DFT results

At the DFT-r2SCAN level, CdZn<sub>2</sub>(PO<sub>4</sub>)<sub>2</sub> in P-1, no. 2 shows an average QTAIM atomic volume of Cd of 15.7 Å^3, an average QTAIM atomic volume of Zn of 9.8 Å^3, an average QTAIM atomic volume of P of 2.8 Å^3 and an average QTAIM atomic volume of O of 14.0 Å^3.

At the r²SCAN+rVV10 level, TcCl<sub>4</sub>F in P-1, no. 2 shows an average QTAIM atomic volume of Tc of 11.2 Å^3, an average QTAIM atomic volume of Cl of 28.5 Å^3 and an average QTAIM atomic volume of F of 13.0 Å^3.

According to DFT-r2SCAN, NiPTe in Pmn2<sub>1</sub>, no. 31 has an average QTAIM atomic volume of P of 18.4 Å^3, an average QTAIM atomic volume of Ni of 11.7 Å^3 and an average QTAIM atomic volume of Te of 24.1 Å^3.

At the DFT-r2SCAN level, Y<sub>4</sub>HfCo<sub>5</sub> in P4/mmm, no. 123 shows an average QTAIM atomic volume of Y of 15.6 Å^3, an average QTAIM atomic volume of Hf of 15.1 Å^3 and an average QTAIM atomic volume of Co of 21.7 Å^3.

At the r²SCAN+rVV10 level, CsRhUS3 in Cmcm shows an average QTAIM atomic volume of Cs of 34.0 Å^3, an average QTAIM atomic volume of Rh of 18.3 Å^3, an average QTAIM atomic volume of U of 18.2 Å^3 and an average QTAIM atomic volume of S of 26.1 Å^3.

At the r²SCAN+rVV10 level, FrPaS3 in Pm-3m shows an average QTAIM atomic volume of Fr of 38.0 Å^3, an average QTAIM atomic volume of Pa of 18.8 Å^3 and an average QTAIM atomic volume of S of 30.3 Å^3.

At the DFT-r2SCAN level, BaRh<sub>3</sub> in R-3m, no. 166 shows an average QTAIM atomic volume of Ba of 22.1 Å^3 and an average QTAIM atomic volume of Rh of 18.4 Å^3.

According to DFT-r2SCAN, Y<sub>4</sub>Co<sub>3</sub>Ge<sub>8</sub> in Pmm2, no. 25 has an average QTAIM atomic volume of Y of 15.5 Å^3, an average QTAIM atomic volume of Co of 14.2 Å^3 and an average QTAIM atomic volume of Ge of 21.1 Å^3.

At the DFT-r2SCAN level, NbCoGa in P-62m, no. 189 shows an average QTAIM atomic volume of Nb of 14.2 Å^3, an average QTAIM atomic volume of Co of 14.0 Å^3 and an average QTAIM atomic volume of Ga of 14.2 Å^3.

At the DFT-r2SCAN level, Ba2La3Ti3NbO15 in P3c1 shows an average QTAIM atomic volume of Ba of 21.9 Å^3, an average QTAIM atomic volume of La of 17.6 Å^3, an average QTAIM atomic volume of Ti of 6.9 Å^3, an average QTAIM atomic volume of Nb of 9.0 Å^3 and an average QTAIM atomic volume of O of 12.8 Å^3.

According to DFT-r2SCAN, TiCrGaC in P-3m1, no. 164 has an average QTAIM atomic volume of Ti of 9.6 Å^3, an average QTAIM atomic volume of Cr of 10.0 Å^3, an average QTAIM atomic volume of Ga of 20.3 Å^3 and an average QTAIM atomic volume of C of 11.6 Å^3.

At the DFT-r2SCAN level, IrHgIn3 in Pm-3m shows an average QTAIM atomic volume of Ir of 26.6 Å^3, an average QTAIM atomic volume of Hg of 35.6 Å^3 and an average QTAIM atomic volume of In of 25.3 Å^3.

According to r²SCAN+rVV10, Cs<sub>2</sub>NaAcCl<sub>6</sub> in P2<sub>1</sub>/c, no. 14 has an average QTAIM atomic volume of Cs of 40.2 Å^3, an average QTAIM atomic volume of Na of 8.9 Å^3, an average QTAIM atomic volume of Ac of 23.9 Å^3 and an average QTAIM atomic volume of Cl of 37.0 Å^3.

At the DFT-r2SCAN level, Ba4GeP in I41/amd shows an average QTAIM atomic volume of Ba of 34.2 Å^3, an average QTAIM atomic volume of Ge of 58.2 Å^3 and an average QTAIM atomic volume of P of 46.7 Å^3.

According to r²SCAN+rVV10, Tl3Bi2I9 in P21/c has an average QTAIM atomic volume of Tl of 32.1 Å^3, an average QTAIM atomic volume of Bi of 24.7 Å^3 and an average QTAIM atomic volume of I of 47.7 Å^3.

According to r²SCAN+rVV10, Tl2ZrI4Br2 in C2/m has an average QTAIM atomic volume of Tl of 33.5 Å^3, an average QTAIM atomic volume of Zr of 13.5 Å^3, an average QTAIM atomic volume of I of 44.3 Å^3 and an average QTAIM atomic volume of Br of 36.1 Å^3.